Q: What does PBEsol on HSE06 geometries give for a Sc atom occupying a Ga lattice site next to a Zn atom occupying a Ga lattice site in GaN (charge 0, spin 1/2, about Cs symmetry, nucleus: Ga with 4 N at 1.93 to 1.96 Å, 1.95 Å from the atom with the most spin) (remark: the isotropic part lacks core polarization)?
A: The isotropic hf interaction constant a of ⁶⁹Ga is -46.5 MHz and the dipolar hyperfine coupling T(⁶⁹Ga) (A∥ = A$_{iso}$ + 2T) is 1.65 MHz.